Calculated properties

[transition-state theory on HSE06-D3(BJ)//r2SCAN+rVV10] amorphous Si3N4 surface with 4.3 NH2 nm⁻² and 4.3 NH nm⁻², RuO4 adsorbed on a full inhibitor layer of benzenethiol (bound by PhSH + NH2* → C6H5S* + NH3; 3.4 per nm²), surface cell area 1.16 nm² (remark: not checked against measurements; one patch of a glass that a learned potential made; the slab has a lower form; with estimated vibrations): Arrhenius parameter Ea of molecular desorption at 250 °C = 0.25 eV, log10 of the rate coefficient for molecular desorption in s⁻¹ at 150 °C = 12.4, log10 of the rate coefficient for molecular desorption in s⁻¹ at 250 °C = 13.0